Computed values

formula; system; theory; remark; result
heavily sulfur-doped GaSb (F-43m, 1.1×10²¹ dopant atoms/cm³ on 6.25% of the antimony sites); non-SOC calculation, ordered array of charge-neutral dopants, undoped r2SCAN+rVV10 cell parameters; LAK on r²SCAN geometries; "not checked against measurements; the band is ill-defined at some k-points; the Fermi level is uncertain; the sampled k-points may miss some valleys"; Fermi level position above the CBM 0.774 eV
Sb-doped Si3Ge (P-4m2, 0.521% of Si sites substituted, 1.9×10²⁰ cm⁻³); ordered alloy host, neutral periodic dopants, site surrounded by 2 Si and 2 Ge, undoped r2SCAN lattice kept, Wyckoff site symmetry mm2, no SOC; TASK on r²SCAN geometries; "not checked against measurements; another form is close in energy, and other methods may prefer it; the sampled k-points may miss some valleys"; Fermi level position above the CBM 0.269 eV
cubic SrTiO3 (Pm-3m) containing 1.0×10²¹ cm⁻³ substitutional Cl on O sites (2.08% site fraction); neutral dopants arranged periodically, fixed undoped r2SCAN cell, without spin-orbit interaction; LAK on r²SCAN geometries; "not checked against measurements; forms that distort the whole host were lower"; Fermi level position above the CBM (pristine host, same electron density, compensating jellium) 0.149 eV
MgZnO2 in space group Pmc2₁ with 1.56% F substitution on the O sublattice, 6.6×10²⁰ cm⁻³; ordered alloy, periodic array of neutral dopants, site beside 2 Mg and 2 Zn, at the undoped r2SCAN lattice, site symmetry m, no spin-orbit coupling; LAK on r²SCAN geometries; "not checked against measurements; another form is close in energy, and other methods may prefer it"; Fermi level position above the CBM 0.724 eV
Sb-site-doped InSb (F-43m) with 4.5×10²⁰ Te atoms per cm³ (3.12% of that sublattice); non-SOC calculation, ordered array of charge-neutral dopants, undoped r2SCAN+rVV10 cell parameters; r2SCAN; "not checked against measurements; the sampled k-points may miss some valleys"; Fermi level position above the CBM 0.946 eV
2H-CdSe (P6₃mc) doped with I at 6.25% of the Se sites (1.1×10²¹ I per cm³); non-SOC calculation, ordered array of charge-neutral dopants, undoped r2SCAN+rVV10 cell parameters; r2SCAN; not checked against measurements; "rigid-band E_F − E_CBM of the pure host at equal electron concentration 1.498 eV; electronic density of states at E_F from the undoped band structure, rigidly filled with the same number of conduction electrons 2.2e+21 per eV per cm³"
Zn2SnO4 (P4122) with 3.12% F substitution for O (1.5×10²¹ cm⁻³); neutral dopants in a periodic supercell, site with 3 Zn and 1 Sn neighbours, lattice fixed at the undoped host's r2SCAN values, site symmetry 1, without spin-orbit coupling; r2SCAN; "not checked against measurements; another form is close in energy, and other methods may prefer it"; "rigid-band E_F − E_CBM of the pure host at equal electron concentration 1.380 eV; electronic density of states at E_F from the undoped band structure, rigidly filled with the same number of conduction electrons 2.2e+21 per eV per cm³"
Zn-site-doped ZnTe (F-43m) with 5.6×10²⁰ Al atoms per cm³ (3.12% of that sublattice); non-SOC calculation, ordered array of charge-neutral dopants, undoped r2SCAN+rVV10 cell parameters; TASK on r²SCAN geometries; not checked against measurements; "rigid-band E_F − E_CBM of the pure host at equal electron concentration 0.473 eV; electronic density of states at E_F from the undoped band structure, rigidly filled with the same number of conduction electrons 3.8e+21 per eV per cm³"
heavily Ge-doped InN (P6₃mc) at a doping level of 8.9×10²⁰ cm⁻³ (2.78% of In replaced); neutral dopants arranged periodically, fixed undoped r2SCAN cell, without spin-orbit interaction; r2SCAN; not checked against measurements; Fermi level position above the CBM (pristine host, same electron density, compensating jellium) 1.585 eV
cubic ZnS (F-43m) with Al/(Al+Zn) = 3.12% (8.0×10²⁰ cm⁻³); neutral dopants arranged periodically, fixed undoped r2SCAN cell, without spin-orbit interaction; HSE06 on r²SCAN geometries; "not checked against measurements; the Fermi level is uncertain; the sampled k-points may miss some valleys"; Fermi level position above the CBM 1.048 eV
ZnO (P63mc) with Y on 1.39% of the Zn sites (5.9×10²⁰ cm⁻³); periodic array of neutral dopants, at the undoped r2SCAN lattice, no spin-orbit coupling; LAK on r²SCAN geometries; not checked against measurements; "rigid-band E_F − E_CBM of the pure host at equal electron concentration 0.835 eV; electronic density of states at E_F from the undoped band structure, rigidly filled with the same number of conduction electrons 1.4e+21 per eV per cm³"
R3m InGaZnO4 with Br substituted for 1.56% of the O atoms (7.7×10²⁰ cm⁻³); Ga and Zn in different layers, q = 0 dopant with periodic images, nearest neighbors 1 Ga and 3 Zn, r2SCAN lattice of the undoped host, no SOC; TASK on r²SCAN geometries; not checked against measurements; Fermi level position above the CBM 0.933 eV
Al-site-doped AlP (F-43m) with 3.8×10²⁰ Si atoms per cm³ (1.56% of that sublattice); neutral dopants arranged periodically, fixed undoped r2SCAN cell, without spin-orbit interaction; LAK on r²SCAN geometries; not checked against measurements; Fermi level position above the CBM (pristine host, same electron density, compensating jellium) 0.214 eV
MgZnO2 (Pmc21) with 6.25% of the Mg sites occupied by Si (1.3×10²¹ cm⁻³); ordered alloy, neutral dopants in a periodic supercell, undoped r2SCAN lattice parameters, without SOC; TASK on r²SCAN geometries; not checked against measurements; "rigid-band E_F − E_CBM of the pure host at equal electron concentration 1.484 eV; electronic density of states at E_F from the undoped band structure, rigidly filled with the same number of conduction electrons 3.4e+21 per eV per cm³"
Ia-3 phase of In2O3 with rhenium incorporated at 3.12% of its indium sites (9.5×10²⁰ dopants per cm³); periodic neutral impurity centers of point group -3, first coordination shell of 6 O, pristine r2SCAN lattice vectors, non-SOC calculation; r2SCAN; not checked against measurements; "rigid-band E_F − E_CBM of the pure host at equal electron concentration 1.207 eV; electronic density of states at E_F from the undoped band structure, rigidly filled with the same number of conduction electrons 1.6e+21 per eV per cm³"
ZnO (P63mc) with Ta on 1.39% of the Zn sites (5.9×10²⁰ cm⁻³); periodic array of neutral dopants, at the undoped r2SCAN lattice, site symmetry 3m, no spin-orbit coupling; r2SCAN; "not checked against measurements; another form is close in energy, and other methods may prefer it"; Fermi level position above the CBM (pristine host, same electron density, compensating jellium) 0.872 eV